Computed values

Compound; Case; Functional; Remark; Result
silicon nitride wet-etch step in which aqueous H3O⁺ breaks the Si-N bond of the model cluster Si(NH2)3-NHSiH3 by acid hydrolysis; 3 additional explicit water molecules, 1 M etchant, associative mechanism, second alternative to the lowest pathway found; ωB97M-V/C-PCM//B3LYP-D4; "this method missed its lab check; ωB97M-V's Si-N barriers are far below those from measured etch rates"; Gibbs energy barrier at 25 °C (largest rise from the reactants or any minimum reached first) 78.0 kJ/mol
reaction Mo(CH3C(CH2)(CH3)N)((CH3)3CN)(N(CH3)2)2* → Mo((CH3)3CN)(N(CH3)2)2* + CH3C(CH2)(CH3)N* on Mo(110); -; RPBE//rev-vdW-DF2; this method puts whole depositions too far uphill; reaction energy (each species adsorbed separately) -2.29 eV
polar Pca2₁ phase of HfO2 with 6.25 cat.% In and compensating vacancies on 1.56% of O sites; one Hf30In2O63 quasi-random supercell as a single-domain (001) film, equibiaxial strain of 0%, Voigt axes set with 1 on the long axis and 3 on the polarization vector counted from the fluorite structure; PBEsol; not checked against measurements; "elastic constant C44 85 GPa; elastic constant C55 83 GPa; elastic constant C66 118 GPa"
diamond (C); Mg interstitial, N_defect = 1e20 cm^-3, charge state +2, free-carrier scattering omitted; PBEsol (partly with r2SCAN force constants) + T-matrix and Boltzmann transport; "the same calculation in r2SCAN missed its lab check on dopants that give free carriers; from a small supercell, whose images affect the defect strongly"; "lattice thermal conductivity at 200 K 1200 W/(m K); lattice thermal conductivity at 400 K 422 W/(m K); lattice thermal conductivity at 600 K 336 W/(m K)"